Simulation summary

Compound  Space group  System  Theory  Remark  Result
B-ditantalum pentoxide  C2/c  B replacing Ta (B_{Ta})  HSE  the carriers may be the host's own; a charge may not be stable; the host's gap is unsure  transition level ε(4+/3+) measured from the VBM 0.44 eV; transition level ε(4+/3+) measured down from the CBM 4.32 eV
single Ga atom on freestanding monolayer h-BN with one N vacancy  -  at the energy maximum along the penetration reaction coordinate  r2SCAN+rVV10  -  height relative to the layer mid-plane (negative below) 0.26 angstrom; Bader partial charge of gallium 0.83 e; local magnetic moment on the Ga atom from Hirshfeld partitioning 0.07 μ_B; total magnetic moment 0 μ_B; d_min(Ga–B) 1.93 angstrom; d_min(Ga–N) 1.93 angstrom
a single Pt adatom on bare α-Al2O3(0001)  -  -  transition-state theory on PBEsol with r2SCAN+rVV10's prefactor  the same calculation in r2SCAN+rVV10 missed its lab check on barriers  hopping rate per path in the easiest direction at 25 °C 130 s⁻¹; hopping rate per path in the easiest direction at 100 °C 14000 s⁻¹; hopping rate per path in the easiest direction at 250 °C 3.3e+06 s⁻¹; hopping rate per path in the easiest direction at 400 °C 6.5e+07 s⁻¹
the reaction AlCl3* → AlCl2* + Cl* on Mo(321)  -  -  RPBE//rev-vdW-DF2  this method puts whole depositions too far uphill  reaction energy for separately adsorbed reactants and products -0.81 eV
O atom adsorbed on an otherwise clean α-MoO3(010) slab  -  adsorbate density 0.77 nm^-2  r2SCAN+rVV10  -  shortest O-Mo bond length between adsorbate and surface 1.89 angstrom; shortest interfacial O–O bond (adsorbate–surface) 1.43 angstrom
•Ge≡Si3 dangling-bond center close to the SiO2/relaxed Si0.75Ge0.25(001) interface  -  0.5 Å into the Si0.75Ge0.25 from interface 2, total charge 0, reaction: Ge• + H2 → Ge-H + H  LC-ωPBE  one path at one site in one model; the end is hardly a minimum; the same calculation in HSE06 missed its lab check  formation energy of the final state from the neutral dangling bond and gas-phase H2 1.28 eV
amorphous InGaZnO4 of low density (5.24 g/cm³)  -  Zn atom (bonded to 4 O; 2.40 Å from the defect) at an O vacancy (charge +2; the missing O was bonded to 1 In, 1 Ga and 1 Zn; nearest metals In at 2.3 Å, Zn at 2.4 Å, Ga at 2.8 Å, In at 3.1 Å and Ga at 3.4 Å)  LAK on r2SCAN geometries  such values missed their lab check; a learned potential made the glass  C_Q(⁶⁷Zn) 40.9 MHz
amorphous Ga2O3  -  Ga atom (bonded to 4 O; 3.90 Å from the defect) at an O vacancy (charge 0; the missing O was bonded to 4 Ga; nearest metals Ga at 1.5 Å, Ga at 1.8 Å, Ga at 2.3 Å, Ga at 2.3 Å and Ga at 3.4 Å)  r²SCAN  such values missed their lab check; a learned potential made the glass  gallium-71 quadrupolar coupling C_Q -19.1 MHz; η (EFG) 0.19
O vacancy with added S near the amorphous HfO2/amorphous In2O3 interface  -  0.6 Å deep in a-In2O3, measured from interface 1  HSE  one site in one model; a lower structure may be missing; includes a wider rearrangement of the stack; not checked against measurements  detachment energy of sulfur as a free atom, with the charge state staying at +2 2.30 eV
substitutional P on one Si site 0.4 Å below the Si-terminated TaSi2(10-12) surface  -  -  rev-vdW-DF2  -  vertical position of P above the clean surface's outermost atoms -0.40 angstrom; P offset from the lattice site 0.07 angstrom; distance between P and the closest Si atom 2.44 angstrom; distance between P and the closest Ta atom 2.59 angstrom; net charge on phosphorus (Bader partitioning) -0.92 e; largest host-lattice atomic displacement u_max 0.08 angstrom
reaction NbF5(AsH3)(g) + e⁻ → NbF4(AsH3)⁻(g, weakly bound fragment complex) + F(g)  -  -  PBE0-D3(BJ)//ωB97X-D3(BJ)  not checked against measurements; a ground state's spin is unsure  0 K thermochemical threshold energy 4.02 eV
hexagonal elemental ruthenium (Ru)  P63/mmc  Cr_Ru at the (10-11) CTB  r²SCAN  -  Bader charge of Cr at the tighter fault-plane site 0.83 e; shortest Cr–neighbor bond length on the tighter site in the fault plane 2.471 angstrom; Bader charge on Cr in the bulk-like region far from the fault 0.86 e; shortest interatomic distance to Cr at a site far from the fault 2.632 angstrom; ΔV_rel at a site remote from the fault plane -0.9 Å³
adsorbed SiCl2 on TMS-capped α-cristobalite SiO2(101), 2.4 O-TMS/nm² and 2.4 OH/nm²  -  molecularly adsorbed at 0.61 per nm²  r2SCAN+rVV10  distant slab atoms move, so it may depend on the cell's size; one of several forms of this termination; at best metastable, as a reacted form is lower in r2SCAN+rVV10  shortest Si-O bond length between adsorbate and surface 2.03 angstrom; min. d(H···Cl), H-bond with surface O-H as the donor 2.50 angstrom; largest Si-Cl bond length change upon adsorption 0.076 angstrom
monoclinic hafnium(IV) oxide  -  Mo at an interstitial site (Mo_{i}), total spin moment of 1 μB in the +3 charge state and 2 μB in the +2 charge state, with a metastable structure in the +2 charge state  HSE  a lower electronic state was found; the host also self-traps holes; such energies were too low in their lab check  vertical emission energy for recombination of a valence band hole with the defect in charge state +2 1.68 eV; vertical photoionization energy for hole emission from charge state +3 4.56 eV
cation-codoped polar orthorhombic ZrO2 containing Sr (6.25% of cation sites) and Mo (6.25% of cation sites)  -  no applied stress, random alloy modelled by one Zr28Sr2Mo2O64 SQS, single-domain, axis convention: 1 the longest axis, 3 parallel to P on the fluorite-referenced branch  r2SCAN+rVV10  not checked against measurements; uncertain, as one strain is very soft; functionals disagree widely  d33 -5.5 pm/V
CH3CH* → CH3* + CH* on Al/Rh-terminated RhAl(110)  -  -  harmonic transition-state theory on rev-vdW-DF2  this method missed its lab check on barriers  log10 k_fwd (s⁻¹) at 200 °C -0.8; log10 k_fwd (s⁻¹) at 300 °C 1.7; log10 k_fwd (s⁻¹) at 400 °C 3.4; common logarithm of the rate constant of the back reaction in s⁻¹ per site, at 300 °C and unit coverages 4.6
water-solvated [Mn(OH)2(H2O)3] complex  -  distorted trigonal bipyramidal, sextet  B3LYP-D4/C-PCM with no outer waters  -  oxygen–hydrogen bond length for the most positive hydrogen 0.971 angstrom; zero-point vibrational energy 246.3 kJ mol⁻¹; number of atoms directly bonded to the manganese atom 5
4H-SiC  P63mc  P on C's site next to P on Si's site, 4H polytype, charge 0, on the C site with 4 Si at 1.88 to 1.90 Å and the Si site with 4 C at 1.88 to 1.89 Å, atom: P with 3 C at 1.81 to 1.82 Å, 1 P at 2.40 Å and 3 Si at 2.54 to 2.55 Å, part of the defect  PBEsol ΔSCF on r2SCAN geometries  such values missed their lab check, which had only other elements  ΔEB(P 2p) relative to P_Si (q = +1) -1.88 eV
Mg-substituted m-phase HfO2 (P21/c) with a Mg cation fraction of 3.12% and a compensating O-vacancy fraction of 1.56%  -  in-plane lattice fixed to the polar phase's (001) plane at 0% biaxial strain, most stable orientation of this phase, one Hf31MgO63 special quasirandom structure  r2SCAN+rVV10  -  effective coordination number (ECN) of Mg 5.8; average bond length lav of Mg 2.116 angstrom; effective coordination number (ECN) of Hf 6.7; average bond length lav of Hf 2.121 angstrom; effective coordination number (ECN) of O 3.4; average bond length lav of O 2.122 angstrom
Ta_6 cluster on 1L-WSe2  -  best structure from the search, no reaction with the substrate  r2SCAN+rVV10  this method missed its lab check; rests on an intact structure that is metastable against reacting with the surface; the program warned about an electronic state  energy cost of splitting off one atom as an isolated adatom 4.97 eV
hexagonal gallium mononitride  -  N-on-Ga antisite defect (N_{Ga}), charge -1, spin 1/2, about Cs symmetry, nucleus: Ga with 4 N at 1.85 to 1.97 Å, 3.65 Å from the atom with the most spin, mean of 2 alike  HSE  the isotropic part lacks core polarization  ⁶⁹Ga A-tensor eigenvalue of least magnitude -8.82 MHz; ⁶⁹Ga principal hyperfine coupling constant (second largest in magnitude) -9.04 MHz; largest-magnitude principal value of the ⁶⁹Ga hyperfine tensor -10.0 MHz
gaseous PFCl⁻  -  anion of: chlorofluorophosphorus  ωB97M-V//ωB97X-D3(BJ)  -  GS spin multiplicity 1
c-elemental silicon  -  substitutional Cr impurity (Cr_{Si}), neutral defect with 2 unpaired electrons  PBEsol (partly with r2SCAN force constants) + T-matrix and Boltzmann transport  the same calculation in r2SCAN missed its lab check; leaves out scattering by the defect's spin or reorientation; from a small supercell, whose images affect the defect strongly  lattice thermal conductivity κL (300 K, 1e17 defects/cm³) 131 W m⁻¹ K⁻¹; lattice thermal conductivity at 300 K for a defect concentration of 1 × 10¹⁸ cm⁻³ 128 W m⁻¹ K⁻¹; lattice thermal conductivity at 300 K for a defect concentration of 1 × 10¹⁹ cm⁻³ 111 W m⁻¹ K⁻¹; lattice thermal conductivity at 300 K for a defect concentration of 1 × 10²⁰ cm⁻³ 69.5 W m⁻¹ K⁻¹; κph (T = 300 K, n_def = 1 × 10²¹ cm⁻³) 28.2 W m⁻¹ K⁻¹
substitutional As on one Si site 6.1 Å below the Si-terminated CoSi2(111) surface  -  -  rev-vdW-DF2  this method missed its lab check on pure metals; the thin clean slab is slightly more stable with its upper planes slid  substitution energy E_sub with AsH3 gas minus 3/2 H2 as the As reservoir and solid Si as the Si reservoir -0.04 eV